formula	space group	system	functional	remark	isotropic ¹⁷⁷Hf hyperfine coupling a [MHz]	axial ¹⁷⁷Hf hyperfine coupling b (A∥ = a + 2b) [MHz]
monoclinic HfO2	P21/c	La on Hf's site next to Si on Hf's site, charge 0, spin 1/2, about C1 symmetry, nucleus: Hf with 7 O at 2.04 to 2.23 Å, 2.17 Å from the atom with the most spin	r2SCAN on HSE06 geometries	a lower, rearranged state exists; the isotropic part lacks core polarization	-10.3	-0.52